formula, symmetry, case, theory, remark, surface energy per unit area [J/m^2]
KLaS₂ (potassium lanthanum sulfide), R3̄m, (101̄7) surface, r2SCAN+rVV10, -, 0.56
Ag2HgGeTeSe3, Cm, (11-1) surface, r2SCAN+rVV10, perhaps lowered by a distortion, 0.38
lead iridium oxide (Pb₃Ir₄O₁₄), R3̄m, (101̄4) surface, r2SCAN meta-GGA, -, 1.34
Hf2W3Re, R-3m, (21-31) surface, r2SCAN meta-GGA, -, 3.37